Relaxed structures from a DFT study of Ru(CO)5 adsorbed on Al-terminated RuAl(100) precovered with 3.1 CH3CH(CH2)CH3 per nm²

They can include metastable forms and reference structures, such as a clean host or a free molecule. Learned potentials proposed many of the starting structures, and made any amorphous part.

A slab (Al72C25H45O5Ru55), relaxed in rev-vdW-DF2 with the first 72 atoms held:
202
Lattice="12.6974 0 0 0 12.6974 0 0 0 30" pbc="T T F"
Al 0 0 6
Al 4.233 0 6
Al 8.465 0 6
Al 2.116 2.116 6
Al 6.349 2.116 6
Al 10.581 2.116 6
Al 0 4.233 6
Al 4.233 4.233 6
Al 8.465 4.233 6
Al 2.116 6.349 6
Al 6.349 6.349 6
Al 10.581 6.349 6
Al 0 8.465 6
Al 4.233 8.465 6
Al 8.465 8.465 6
Al 2.116 10.581 6
Al 6.349 10.581 6
Al 10.581 10.581 6
Ru 2.116 0 7.496
Ru 6.349 0 7.496
Ru 10.581 0 7.496
Ru 0 2.116 7.496
Ru 4.233 2.116 7.496
Ru 8.465 2.116 7.496
Ru 2.116 4.233 7.496
Ru 6.349 4.233 7.496
Ru 10.581 4.233 7.496
Ru 0 6.349 7.496
Ru 4.233 6.349 7.496
Ru 8.465 6.349 7.496
Ru 2.116 8.465 7.496
Ru 6.349 8.465 7.496
Ru 10.581 8.465 7.496
Ru 0 10.581 7.496
Ru 4.233 10.581 7.496
Ru 8.465 10.581 7.496
Al 0 0 8.993
Al 4.233 0 8.993
Al 8.465 0 8.993
Al 2.116 2.116 8.993
Al 6.349 2.116 8.993
Al 10.581 2.116 8.993
Al 0 4.233 8.993
Al 4.233 4.233 8.993
Al 8.465 4.233 8.993
Al 2.116 6.349 8.993
Al 6.349 6.349 8.993
Al 10.581 6.349 8.993
Al 0 8.465 8.993
Al 4.233 8.465 8.993
Al 8.465 8.465 8.993
Al 2.116 10.581 8.993
Al 6.349 10.581 8.993
Al 10.581 10.581 8.993
Ru 2.116 0 10.489
Ru 6.349 0 10.489
Ru 10.581 0 10.489
Ru 0 2.116 10.489
Ru 4.233 2.116 10.489
Ru 8.465 2.116 10.489
Ru 2.116 4.233 10.489
Ru 6.349 4.233 10.489
Ru 10.581 4.233 10.489
Ru 0 6.349 10.489
Ru 4.233 6.349 10.489
Ru 8.465 6.349 10.489
Ru 2.116 8.465 10.489
Ru 6.349 8.465 10.489
Ru 10.581 8.465 10.489
Ru 0 10.581 10.489
Ru 4.233 10.581 10.489
Ru 8.465 10.581 10.489
Al 6.31 2.119 11.94
Al 2.116 6.314 11.94
Al 0.013 0.008 11.974
Al 2.095 2.094 11.969
Al 10.585 2.096 11.954
Al 4.232 4.23 11.969
Al 12.693 4.231 11.981
Al 8.47 4.281 11.965
Al 6.352 6.35 11.957
Al 10.588 6.364 11.971
Al 4.279 8.473 11.964
Al 8.486 8.482 12.005
Al 12.68 8.478 11.985
Al 2.096 10.588 11.96
Al 6.359 10.586 11.968
Al 10.575 10.571 11.969
Al 4.226 12.689 11.985
Al 8.479 12.68 11.978
Ru 8.423 2.182 13.4
Ru 2.18 8.429 13.405
Ru 6.333 0.016 13.519
Ru 4.214 2.079 13.514
Ru 12.641 2.134 13.537
Ru 2.081 4.215 13.516
Ru 6.376 4.231 13.531
Ru 10.582 4.222 13.508
Ru 0.016 6.327 13.534
Ru 4.234 6.375 13.518
Ru 8.474 6.368 13.516
Ru 6.369 8.473 13.511
Ru 4.22 10.578 13.521
Ru 10.593 8.487 13.581
Ru 8.485 10.59 13.57
Ru 12.651 10.632 13.584
Ru 2.132 12.64 13.555
Ru 10.63 12.648 13.563
Al 2.09 2.09 14.744
Al 4.218 4.221 14.726
Al 8.425 0.123 14.81
Al 6.333 2.126 14.781
Al 10.447 2.138 14.818
Al 2.13 6.337 14.772
Al 10.589 6.346 14.754
Al 6.36 6.358 14.751
Al 0.125 8.426 14.823
Al 2.143 10.444 14.839
Al 6.349 10.588 14.751
Al 0.087 0.111 14.962
Al 8.487 4.267 15.043
Al 4.28 8.479 15.034
Al 10.492 10.506 15.033
Al 12.666 4.209 15.081
Al 8.438 8.452 15.097
Al 4.226 12.67 15.069
C 12.631 10.665 15.64
C 10.67 12.618 15.634
O 9.682 0.85 16.123
O 0.848 9.686 16.154
H 5.755 1.705 17.022
H 9.89 3.543 17.025
C 8.961 4.148 17.005
C 4.113 8.701 17.034
H 3.279 2.423 17.137
C 0.123 3.929 17.075
C 8.308 8.089 17.084
C 4.449 12.66 17.077
H 0.925 3.165 17.161
H 4.356 5.959 17.224
H 11.715 6.501 17.191
H 8.994 7.231 17.236
H 2.341 7.469 17.216
H 3.74 9.733 17.182
Ru 11.725 11.742 17.206
H 9.308 5.163 17.289
H 7.297 7.666 17.275
H 7.47 10.769 17.27
H 5.122 11.808 17.297
H 11.913 3.411 17.447
H 6.233 4.586 17.368
H 5.129 8.705 17.472
H 1.333 5.625 17.608
H 3.491 12.402 17.567
C 5.016 1.227 17.734
H 7.694 2.62 17.835
C 3.237 7.731 17.834
H 9.573 9.615 17.909
C 0.396 0.068 18.037
C 3.931 2.264 18.016
C 0.463 5.079 18.029
C 8.046 3.632 18.117
C 3.994 6.443 18.147
C 12.012 6.077 18.171
C 8.612 9.131 18.168
C 7.552 10.229 18.233
H 4.354 3.24 18.297
C 6.839 4.548 18.289
C 12.013 10.255 18.432
C 10.392 12.461 18.45
H 7.174 5.576 18.509
H 6.562 9.808 18.469
O 1.185 0.691 18.609
H 11.125 5.585 18.601
H 3.375 5.716 18.693
H 6.681 0.297 18.802
H 3.286 1.919 18.836
H 4.878 6.669 18.766
H 12.286 6.922 18.819
H 2.163 9.296 18.907
C 5.801 0.92 19.014
H 7.788 10.975 19.006
H 6.186 4.227 19.114
C 2.712 8.368 19.124
O 9.612 0.165 19.193
O 12.136 9.385 19.175
H 9.701 2.882 19.337
C 8.804 3.51 19.445
H 1.724 3.876 19.352
C 0.865 4.561 19.416
H 6.143 1.836 19.519
H 9.568 7.717 19.534
C 8.775 8.481 19.547
H 5.155 0.366 19.715
H 2.039 7.691 19.674
H 9.128 4.508 19.788
H 3.558 8.622 19.786
H 0.027 4.003 19.866
H 7.836 7.988 19.851
H 1.129 5.383 20.101
H 8.176 3.07 20.237
H 9.031 9.223 20.321

A slab (Al72C25H45O5Ru55), relaxed in rev-vdW-DF2 with the first 72 atoms held:
202
Lattice="12.6974 0 0 0 12.6974 0 0 0 30" pbc="T T F"
Al 0 0 6
Al 4.233 0 6
Al 8.465 0 6
Al 2.116 2.116 6
Al 6.349 2.116 6
Al 10.581 2.116 6
Al 0 4.233 6
Al 4.233 4.233 6
Al 8.465 4.233 6
Al 2.116 6.349 6
Al 6.349 6.349 6
Al 10.581 6.349 6
Al 0 8.465 6
Al 4.233 8.465 6
Al 8.465 8.465 6
Al 2.116 10.581 6
Al 6.349 10.581 6
Al 10.581 10.581 6
Ru 2.116 0 7.496
Ru 6.349 0 7.496
Ru 10.581 0 7.496
Ru 0 2.116 7.496
Ru 4.233 2.116 7.496
Ru 8.465 2.116 7.496
Ru 2.116 4.233 7.496
Ru 6.349 4.233 7.496
Ru 10.581 4.233 7.496
Ru 0 6.349 7.496
Ru 4.233 6.349 7.496
Ru 8.465 6.349 7.496
Ru 2.116 8.465 7.496
Ru 6.349 8.465 7.496
Ru 10.581 8.465 7.496
Ru 0 10.581 7.496
Ru 4.233 10.581 7.496
Ru 8.465 10.581 7.496
Al 0 0 8.993
Al 4.233 0 8.993
Al 8.465 0 8.993
Al 2.116 2.116 8.993
Al 6.349 2.116 8.993
Al 10.581 2.116 8.993
Al 0 4.233 8.993
Al 4.233 4.233 8.993
Al 8.465 4.233 8.993
Al 2.116 6.349 8.993
Al 6.349 6.349 8.993
Al 10.581 6.349 8.993
Al 0 8.465 8.993
Al 4.233 8.465 8.993
Al 8.465 8.465 8.993
Al 2.116 10.581 8.993
Al 6.349 10.581 8.993
Al 10.581 10.581 8.993
Ru 2.116 0 10.489
Ru 6.349 0 10.489
Ru 10.581 0 10.489
Ru 0 2.116 10.489
Ru 4.233 2.116 10.489
Ru 8.465 2.116 10.489
Ru 2.116 4.233 10.489
Ru 6.349 4.233 10.489
Ru 10.581 4.233 10.489
Ru 0 6.349 10.489
Ru 4.233 6.349 10.489
Ru 8.465 6.349 10.489
Ru 2.116 8.465 10.489
Ru 6.349 8.465 10.489
Ru 10.581 8.465 10.489
Ru 0 10.581 10.489
Ru 4.233 10.581 10.489
Ru 8.465 10.581 10.489
Al 10.583 2.156 11.931
Al 2.102 6.339 11.946
Al 0.043 12.69 11.943
Al 4.249 0.001 11.983
Al 2.127 2.122 11.957
Al 6.347 2.106 11.953
Al -0.001 4.247 11.988
Al 4.223 4.204 11.981
Al 8.467 4.245 11.992
Al 6.357 6.37 11.961
Al 10.566 6.373 11.975
Al 4.258 8.469 11.994
Al 8.453 8.452 11.999
Al 12.671 8.462 11.98
Al 2.118 10.589 11.958
Al 6.345 10.568 11.975
Al 10.565 10.562 11.96
Al 8.444 12.676 11.962
Ru 10.615 0.028 13.385
Ru 2.163 0.006 13.508
Ru 0.007 2.148 13.487
Ru 4.237 2.109 13.526
Ru 8.482 2.129 13.501
Ru 2.111 4.226 13.531
Ru 6.344 4.209 13.491
Ru 10.576 4.253 13.52
Ru 4.224 6.294 13.464
Ru 8.446 6.346 13.549
Ru 12.68 6.347 13.516
Ru 2.066 8.465 13.477
Ru 4.248 10.604 13.523
Ru 12.685 10.562 13.549
Ru 6.358 12.692 13.533
Ru 10.6 8.52 13.578
Ru 8.413 10.52 13.567
Ru 6.343 8.501 13.729
Al 0.025 0.019 14.707
Al 6.36 2.107 14.745
Al 10.593 2.127 14.729
Al 2.108 6.339 14.729
Al 2.135 10.58 14.75
Al 8.56 0.035 14.796
Al 2.118 2.116 14.778
Al 6.313 6.255 14.76
Al 10.58 6.367 14.774
Al 4.07 8.409 14.809
Al 10.597 10.713 14.848
Al 8.456 4.215 15.048
Al 8.56 8.389 14.996
Al 6.292 10.734 14.99
Al 4.233 0.019 15.085
Al 4.224 4.206 15.07
Al 12.681 4.225 15.066
Al 0.012 8.451 15.087
C 8.356 10.489 15.652
C 6.172 8.656 15.798
O 9.298 11.484 16.119
O 5.012 8.266 16.361
H 11.959 1.446 16.922
H 7.362 1.74 16.996
H 3.083 6.537 16.962
H 1.952 11.328 17.004
C 4.43 0.071 17.096
C 0 4.141 17.092
C 4.393 4.108 17.086
C 8.526 4.285 17.06
H 0.896 7.212 17.082
C 0.371 8.188 17.055
H 1.528 2.61 17.195
H 5.016 0.991 17.295
H 5.214 3.384 17.258
H 9.284 5.067 17.266
Ru 7.451 9.497 17.252
H 9.724 2.511 17.364
H 7.579 4.708 17.449
H 0.552 5.048 17.405
H 5.49 5.962 17.353
H 1.13 8.917 17.404
H 5.112 11.942 17.387
H 3.497 3.62 17.516
H 11.668 4.29 17.471
H 11.056 10.077 17.513
H 11.073 7.576 17.623
H 2.545 0.879 17.754
C 0.633 2.927 17.795
C 12.401 1.717 17.898
C 8.889 3.041 17.881
C 4.692 5.388 17.883
C 7.73 2.054 17.993
C 3.468 6.292 17.972
C 2.446 11.45 17.992
C 3.231 0.063 18.054
C 8.188 7.964 18.118
C 11.922 8.138 18.072
H 3.097 10.578 18.155
H 0.237 0.83 18.278
C 11.435 9.546 18.403
H 8.021 1.137 18.526
H 6.879 2.504 18.528
H 2.652 5.796 18.519
H 3.685 7.25 18.465
C 5.965 9.484 18.5
C 8.332 10.77 18.47
H 11.569 1.926 18.586
O 8.629 7.085 18.725
H 1.637 11.417 18.739
H 12.264 10.146 18.815
C 1.139 3.261 19.205
H 1.888 4.064 19.189
H 10.246 4.084 19.248
H 12.633 6.375 19.155
H 10.632 9.529 19.153
O 8.75 11.529 19.227
C 9.377 3.41 19.289
H 6.146 4.513 19.268
C 5.215 5.099 19.296
O 5.104 9.474 19.264
C 12.32 7.41 19.362
C 3.675 0.339 19.497
H 4.19 1.31 19.567
H 1.592 2.384 19.693
H 0.296 3.599 19.829
H 8.578 3.938 19.835
H 5.42 6.03 19.849
H 0.468 7.928 19.846
H 4.376 12.257 19.838
H 9.653 2.518 19.874
H 4.47 4.521 19.868
H 11.484 7.375 20.079
H 2.822 0.352 20.195

A slab (Al72C25H45O5Ru55), relaxed in rev-vdW-DF2 with the first 72 atoms held:
202
Lattice="12.6974 0 0 0 12.6974 0 0 0 30" pbc="T T F"
Al 0 0 6
Al 4.233 0 6
Al 8.465 0 6
Al 2.116 2.116 6
Al 6.349 2.116 6
Al 10.581 2.116 6
Al 0 4.233 6
Al 4.233 4.233 6
Al 8.465 4.233 6
Al 2.116 6.349 6
Al 6.349 6.349 6
Al 10.581 6.349 6
Al 0 8.465 6
Al 4.233 8.465 6
Al 8.465 8.465 6
Al 2.116 10.581 6
Al 6.349 10.581 6
Al 10.581 10.581 6
Ru 2.116 0 7.496
Ru 6.349 0 7.496
Ru 10.581 0 7.496
Ru 0 2.116 7.496
Ru 4.233 2.116 7.496
Ru 8.465 2.116 7.496
Ru 2.116 4.233 7.496
Ru 6.349 4.233 7.496
Ru 10.581 4.233 7.496
Ru 0 6.349 7.496
Ru 4.233 6.349 7.496
Ru 8.465 6.349 7.496
Ru 2.116 8.465 7.496
Ru 6.349 8.465 7.496
Ru 10.581 8.465 7.496
Ru 0 10.581 7.496
Ru 4.233 10.581 7.496
Ru 8.465 10.581 7.496
Al 0 0 8.993
Al 4.233 0 8.993
Al 8.465 0 8.993
Al 2.116 2.116 8.993
Al 6.349 2.116 8.993
Al 10.581 2.116 8.993
Al 0 4.233 8.993
Al 4.233 4.233 8.993
Al 8.465 4.233 8.993
Al 2.116 6.349 8.993
Al 6.349 6.349 8.993
Al 10.581 6.349 8.993
Al 0 8.465 8.993
Al 4.233 8.465 8.993
Al 8.465 8.465 8.993
Al 2.116 10.581 8.993
Al 6.349 10.581 8.993
Al 10.581 10.581 8.993
Ru 2.116 0 10.489
Ru 6.349 0 10.489
Ru 10.581 0 10.489
Ru 0 2.116 10.489
Ru 4.233 2.116 10.489
Ru 8.465 2.116 10.489
Ru 2.116 4.233 10.489
Ru 6.349 4.233 10.489
Ru 10.581 4.233 10.489
Ru 0 6.349 10.489
Ru 4.233 6.349 10.489
Ru 8.465 6.349 10.489
Ru 2.116 8.465 10.489
Ru 6.349 8.465 10.489
Ru 10.581 8.465 10.489
Ru 0 10.581 10.489
Ru 4.233 10.581 10.489
Ru 8.465 10.581 10.489
Al 2.099 2.12 11.945
Al 0.05 8.466 11.944
Al 8.458 0.013 11.984
Al 6.349 2.093 11.982
Al 10.58 2.112 11.975
Al 8.47 4.225 11.985
Al 12.689 4.216 11.973
Al 4.233 4.256 11.974
Al 2.116 6.345 11.961
Al 10.585 6.304 11.951
Al 6.359 6.371 11.961
Al 4.255 8.471 11.987
Al 8.445 8.478 11.966
Al 2.121 10.577 11.958
Al 6.339 10.613 11.986
Al 10.558 10.591 11.957
Al 4.248 12.689 11.972
Al 12.678 12.69 11.965
Ru 10.621 8.413 13.38
Ru -0.001 2.065 13.533
Ru 8.457 2.128 13.507
Ru 4.204 2.154 13.466
Ru 2.134 4.226 13.519
Ru 6.355 4.27 13.488
Ru 8.519 6.324 13.529
Ru 12.674 6.344 13.516
Ru 4.245 6.359 13.521
Ru 2.166 8.463 13.51
Ru 6.364 8.484 13.532
Ru 12.678 10.582 13.522
Ru 10.602 12.648 13.543
Ru 2.052 12.694 13.488
Ru 10.547 4.249 13.551
Ru 4.249 10.569 13.55
Ru 8.405 10.65 13.558
Ru 6.386 0.037 13.753
Al 4.117 0.03 14.724
Al 12.686 4.205 14.746
Al 2.117 10.575 14.749
Al 2.122 2.108 14.787
Al 10.573 2.111 14.758
Al 6.27 2.302 14.829
Al 2.109 6.351 14.758
Al 6.392 6.37 14.755
Al 8.559 8.432 14.788
Al 0.029 8.462 14.757
Al 10.586 10.427 14.82
Al 8.637 0.057 14.986
Al 4.23 4.277 15.033
Al 10.601 6.369 15.047
Al 6.266 10.488 14.985
Al 8.43 4.225 15.087
Al 4.252 8.431 15.078
Al 12.66 12.654 15.086
C 8.338 10.68 15.638
C 6.578 0.259 15.808
O 9.275 9.702 16.117
O 6.2 1.399 16.404
H 12.329 8.097 16.933
C 4.408 4.096 17.03
C 10.501 6.878 17.004
H 11.484 2.178 17.121
H 8.708 2.748 17.117
C 8.686 3.855 17.069
H 6.659 5.793 17.135
H 9.631 7.553 17.081
C 4.44 8.269 17.08
H 1.987 9.578 17.088
C 0.018 12.37 17.08
H 3.19 2.3 17.171
H 5.446 3.752 17.172
H 9.744 4.15 17.218
H 5.165 7.443 17.215
H 0.81 11.611 17.245
Ru 7.293 11.567 17.222
H 1.66 4.257 17.304
H 11.774 11.863 17.386
H 4.376 5.106 17.481
H 0.193 5.731 17.528
H 2.61 7.186 17.47
H 4.964 9.159 17.477
H 1.118 1.444 17.61
H 10.221 5.99 17.591
C 11.695 7.534 17.695
C 3.474 3.173 17.819
C 5.52 11.718 17.921
C 0.275 0.852 18.025
H 8.041 6.523 17.999
C 3.214 7.99 17.955
C 11.753 1.767 18.114
C 7.26 5.753 18.067
C 2.335 9.232 18.082
C 2.196 3.909 18.204
O 4.419 11.925 18.216
C 7.847 4.357 18.263
C 12.589 6.458 18.297
H 10.705 9.391 18.271
H 6.999 3.659 18.379
C 7.769 10.046 18.394
C 7.987 0.17 18.466
H 10.878 1.215 18.492
H 2.896 10.059 18.541
C 11.276 8.575 18.737
H 1.438 9.051 18.69
H 5.07 2.042 18.786
H 11.92 2.632 18.777
H 1.508 3.282 18.789
H 2.44 4.798 18.807
H 0.8 6.865 18.761
H 6.581 6.032 18.889
C 4.154 2.585 19.061
H 12.03 5.904 19.07
O 7.92 9.136 19.08
O 8.369 0.915 19.259
H 4.211 6.573 19.292
H 12.141 9.012 19.259
C 0.688 0.382 19.425
C 3.61 7.493 19.352
H 1.599 12.464 19.38
H 9.472 5.046 19.546
H 10.627 8.101 19.491
H 3.487 1.891 19.599
C 8.645 4.317 19.575
H 9.076 3.321 19.747
H 4.434 3.397 19.754
H 4.22 8.258 19.862
H 12.584 12.466 19.87
H 2.731 7.288 19.985
H 0.88 1.23 20.104
H 8.009 4.569 20.44

A slab (Al72C25H45O5Ru55), relaxed in rev-vdW-DF2 with the first 72 atoms held:
202
Lattice="12.6974 0 0 0 12.6974 0 0 0 30" pbc="T T F"
Al 0 0 6
Al 4.233 0 6
Al 8.465 0 6
Al 2.116 2.116 6
Al 6.349 2.116 6
Al 10.581 2.116 6
Al 0 4.233 6
Al 4.233 4.233 6
Al 8.465 4.233 6
Al 2.116 6.349 6
Al 6.349 6.349 6
Al 10.581 6.349 6
Al 0 8.465 6
Al 4.233 8.465 6
Al 8.465 8.465 6
Al 2.116 10.581 6
Al 6.349 10.581 6
Al 10.581 10.581 6
Ru 2.116 0 7.496
Ru 6.349 0 7.496
Ru 10.581 0 7.496
Ru 0 2.116 7.496
Ru 4.233 2.116 7.496
Ru 8.465 2.116 7.496
Ru 2.116 4.233 7.496
Ru 6.349 4.233 7.496
Ru 10.581 4.233 7.496
Ru 0 6.349 7.496
Ru 4.233 6.349 7.496
Ru 8.465 6.349 7.496
Ru 2.116 8.465 7.496
Ru 6.349 8.465 7.496
Ru 10.581 8.465 7.496
Ru 0 10.581 7.496
Ru 4.233 10.581 7.496
Ru 8.465 10.581 7.496
Al 0 0 8.993
Al 4.233 0 8.993
Al 8.465 0 8.993
Al 2.116 2.116 8.993
Al 6.349 2.116 8.993
Al 10.581 2.116 8.993
Al 0 4.233 8.993
Al 4.233 4.233 8.993
Al 8.465 4.233 8.993
Al 2.116 6.349 8.993
Al 6.349 6.349 8.993
Al 10.581 6.349 8.993
Al 0 8.465 8.993
Al 4.233 8.465 8.993
Al 8.465 8.465 8.993
Al 2.116 10.581 8.993
Al 6.349 10.581 8.993
Al 10.581 10.581 8.993
Ru 2.116 0 10.489
Ru 6.349 0 10.489
Ru 10.581 0 10.489
Ru 0 2.116 10.489
Ru 4.233 2.116 10.489
Ru 8.465 2.116 10.489
Ru 2.116 4.233 10.489
Ru 6.349 4.233 10.489
Ru 10.581 4.233 10.489
Ru 0 6.349 10.489
Ru 4.233 6.349 10.489
Ru 8.465 6.349 10.489
Ru 2.116 8.465 10.489
Ru 6.349 8.465 10.489
Ru 10.581 8.465 10.489
Ru 0 10.581 10.489
Ru 4.233 10.581 10.489
Ru 8.465 10.581 10.489
Al 6.314 2.113 11.941
Al 2.113 6.308 11.94
Al 0.013 0.01 11.972
Al 2.097 2.096 11.972
Al 10.586 2.1 11.955
Al 4.227 4.224 11.968
Al 12.688 4.229 11.989
Al 8.473 4.284 11.964
Al 6.353 6.356 11.956
Al 10.589 6.352 11.97
Al 4.287 8.477 11.97
Al 8.48 8.485 12
Al 12.687 8.477 11.977
Al 2.101 10.588 11.96
Al 6.353 10.584 11.975
Al 10.576 10.575 11.963
Al 4.227 12.686 11.989
Al 8.473 12.689 11.979
Ru 8.431 2.193 13.407
Ru 2.18 8.423 13.399
Ru 6.322 0.011 13.542
Ru 4.212 2.074 13.525
Ru 12.639 2.13 13.54
Ru 2.079 4.21 13.529
Ru 6.374 4.237 13.516
Ru 10.571 4.216 13.533
Ru 0.019 6.325 13.535
Ru 4.233 6.373 13.502
Ru 8.474 6.377 13.509
Ru 6.377 8.473 13.539
Ru 10.604 8.484 13.549
Ru 4.218 10.573 13.535
Ru 8.483 10.595 13.55
Ru 12.654 10.633 13.576
Ru 2.129 12.639 13.55
Ru 10.631 12.654 13.559
Al 4.224 4.227 14.723
Al 10.589 6.354 14.747
Al 8.423 0.114 14.802
Al 2.087 2.087 14.752
Al 6.344 2.135 14.757
Al 10.445 2.134 14.835
Al 2.138 6.335 14.777
Al 6.359 6.359 14.751
Al 0.121 8.427 14.814
Al 2.138 10.436 14.836
Al 6.356 10.586 14.77
Al 0.084 0.101 14.967
Al 4.274 8.465 15.039
Al 10.492 10.501 15
Al 12.663 4.216 15.087
Al 8.476 4.298 15.062
Al 8.476 8.463 15.084
Al 4.216 12.666 15.103
C 12.621 10.661 15.638
C 10.661 12.608 15.628
O 9.67 0.829 16.124
O 0.84 9.682 16.149
C 3.984 8.521 17.04
H 7.364 2.053 17.063
H 4.281 2.553 17.123
C 12.659 3.872 17.077
C 8.556 4.578 17.068
H 4.905 5.894 17.091
H 2.555 6.888 17.085
C 8.791 8.387 17.08
C 4.051 12.397 17.097
H 0.563 2.943 17.175
H 9.404 5.281 17.203
H 12.257 6.658 17.202
H 9.305 7.419 17.244
H 3.326 9.394 17.218
H 6.783 10.318 17.183
Ru 11.674 11.697 17.207
H 9.558 9.149 17.332
H 4.483 11.392 17.275
H 2.964 12.263 17.286
H 11.628 3.561 17.354
H 7.66 5.172 17.357
H 4.931 8.777 17.544
C 3.365 7.314 17.747
H 6.809 7.866 17.75
H 9.596 2.823 17.795
H 1.477 5.203 17.821
H 5.707 0.735 17.974
C 4.371 6.194 18.012
C 0.266 0.048 18.136
H 2.914 2.01 18.125
C 4.014 2.055 18.071
C 7.493 2.526 18.058
C 8.715 3.432 18.077
C 0.458 4.882 18.117
C 7.644 8.511 18.09
C 4.621 0.651 18.157
C 12.263 6.121 18.168
C 7.135 9.949 18.17
H 6.583 3.108 18.274
H 3.884 5.296 18.425
H 11.222 5.839 18.395
C 11.945 10.187 18.408
C 10.295 12.346 18.432
H 7.939 10.629 18.492
H 5.132 6.53 18.736
O 0.98 0.691 18.779
H 7.568 1.71 18.791
H 4.359 2.699 18.896
H 12.588 6.833 18.939
H 1.893 8.464 18.875
H 6.293 10.056 18.87
C 2.682 7.721 19.058
O 12.053 9.305 19.139
O 9.494 0.007 19.177
H 1.251 3.39 19.508
C 8.941 3.944 19.505
C 0.563 4.249 19.511
H 8.398 6.985 19.456
C 8.056 8.031 19.487
C 4.443 0.09 19.575
H 9.818 4.605 19.564
H 2.239 6.859 19.58
H 3.428 8.177 19.73
H 4.893 11.786 19.661
H 3.375 0.001 19.826
H 12.273 3.883 19.839
H 8.064 4.519 19.848
H 8.888 8.643 19.873
H 9.096 3.111 20.21
H 7.223 8.1 20.205
H 4.916 0.741 20.328
H 0.919 4.972 20.262
